Computed values

Task: estimate the MS1 result for GeSi5C6 [R3].
Answer: theoretical Eg 2.8 eV

Task: estimate the GGA-PBEsol result for CrVC [P3m1] (on the lattice of HfCrC).
Answer: theoretical Eg 0.0 eV